Calculated properties

DFT (r2SCAN) run on intermetallic RaMn2Bi2 in I4/mmm finished: density = 8.03 g/cm³, energy above competing phases = -42 meV/atom, cohesive energy = 3.01 eV/atom
DFT-PBE run on tantalum manganese cobalt boride Ta2MnCo5B2 in P4/mbm finished: density = 11.10 g/cm³, energy above competing phases = 7 meV/atom, cohesive energy = 6.17 eV/atom, states at Fermi level = 0.65 per eV per atom
r²SCAN+U run on strontium indium molybdenum oxide Sr2InMoO6 in P2_1/c finished: density = 6.02 g/cm³, energy above competing phases = 5 meV/atom
r²SCAN+rVV10 run on hafnium tin selenide Hf3Sn2Se8 in R-3m finished: density = 6.33 g/cm³, energy above competing phases = 45 meV/atom, cohesive energy = 4.91 eV/atom